crystal & method & work of separation [J/m^2] & shortest interatomic distance across the interface [angstrom] & interfacial dipole [eV] \\
\hline
cubic AlAs(110) on a tetragonal CuGaSe2(110) substrate, fit 3 & r²SCAN+rVV10 & 0.58 & 2.29 & -0.02 \\